Calculations on Mg2 Sr1 Zn2 (space group #139) with DFT (PBEsol) yield a length of lattice vector a of 4.417 Å, a cell length c of 12.02 Å, a mass density of 3.781 g/cm^3 and an average distance from each atom to its closest neighbor of 2.804 Å.